With BEEF-vdW, we obtain for Hf2ZrTe3S2Se in Cm a ΔE$_{f}$ of -1.17 eV atom⁻¹. With HSE06, we obtain for CoIrGe2Si2 in R-3m a ΔE$_{f}$ of -0.23 eV atom⁻¹.